Simulation summary

Crystal, Space group, System, Method, Defect formation energy [eV]
Au1 In1 Pd3 Sn1, #156, "neutral vacant Pd site (next to 3 Au, 2 In, 3 Pd and 3 Sn), vs. pure elements, 36 atoms/cell", PBE, 0.61